DFT results

rhombohedral In2Sn5 (R-3m, No. 166)
functional: DFT (r2SCAN)
absorption of a small sphere in water (400 to 700 nm): 3.7 μm²/μm³
absorption of a small sphere in water (700 to 1350 nm): 1.0 μm²/μm³

monoclinic Y4GaSb (C2/c, No. 15)
functional: DFT (r2SCAN)
formation energy: -0.69 eV/atom

monoclinic Ni(BF4)2 (C2/c, No. 15)
functional: r²SCAN+U+rVV10
volume: 11.6 Å³/atom

CmSI (R-3m)
functional: r²SCAN+rVV10
field gradient Vzz (S): -0.70 ×10²¹ V/m²
field gradient's asymmetry (S): 0.00
quadrupole coupling size (S): 1.17 MHz
highest NQR line (S): 0.585 MHz
field gradient Vzz (I): -2.45 ×10²¹ V/m²
field gradient's asymmetry (I): 0.11

BeGeSb2 (I-42d)
functional: r²SCAN+rVV10 shifted to the HSE06 gap
refractive index at long wavelengths: 3.64
electronic permittivity: 13.2
refractive index at 589 nm: 4.57
birefringence at long wavelengths: 0.077
birefringence at 589 nm: 0.444
onset of direct absorption at 1 per μm: 1.70 eV

trigonal Ca2RuGa6 (P-3m1, No. 164)
functional: DFT (r2SCAN)
width of hyperbolic range: 0.00 eV
mean interband ε2 from 800 to 2500 nm: 59

Mg14ZnCrO16 (Pmmm)
functional: r²SCAN+U
bulk over shear modulus: 1.39
longitudinal sound speed: 9.14 km/s
transverse sound speed: 5.53 km/s
mean sound speed: 6.12 km/s
Debye temperature: 862 K
minimum lattice thermal conductivity: 2.5 W/(m K)

hexagonal BaAgP (P-6m2, No. 187)
functional: r²SCAN+rVV10
field gradient Vzz (P): -4.28 ×10²¹ V/m²
field gradient's asymmetry (P): 0.00

monoclinic PdSnSb (P2_1/c, No. 14)
functional: hybrid DFT (HSE06)
theoretical band gap with spin-orbit coupling: 0.00 eV

Y3Cu11Si4 (P63/mmc)
functional: DFT (r2SCAN)
resistivity times mean free path along worst axis: 41.2 ×10⁻¹⁶ Ω m²

TiMo2Sn (Ama2)
functional: DFT (r2SCAN)
electrons per atom (filled shells, Ti 3d): 2.9
band centre from the Fermi level (filled shells, Ti 3d): -1.61 eV
electrons per atom (filled shells, Mo 4d): 5.4
band centre from the Fermi level (filled shells, Mo 4d): -2.11 eV
electrons per atom (filled shells, Sn 5s): 1.2
band centre from the Fermi level (filled shells, Sn 5s): -8.58 eV

tetragonal Hf5Ru4Ir (P4/mmm, No. 123)
functional: DFT (r2SCAN)
interband ε2 (3 eV): 16
interband ε2 (5 eV): 14

orthorhombic Na2BiCrF8 (Cmmm, No. 65)
functional: r²SCAN+U
energy above hull: 72 meV/atom
density: 4.44 g/cm³
formation energy with spin-orbit coupling: -2.809 eV/atom

Mg2Ir5B2As (P4/mbm)
functional: DFT (r2SCAN)
electrons per atom (filled shells, Ir 5d): 8.1
band centre from the Fermi level (filled shells, Ir 5d): -3.67 eV
electrons per atom (filled shells, B 2p): 2.6
band centre from the Fermi level (filled shells, B 2p): -5.70 eV
electrons per atom (filled shells, As 4s): 1.6
band centre from the Fermi level (filled shells, As 4s): -12.80 eV

TlSrNpBr6 (P-31c)
functional: r²SCAN+U
theoretical band gap: 2.85 eV

cubic MgSi23 (Pm-3n, No. 223)
functional: DFT (r2SCAN)
elastic constant (C11): 142 GPa
elastic constant (C12): 50.2 GPa
elastic constant (C44): 52.4 GPa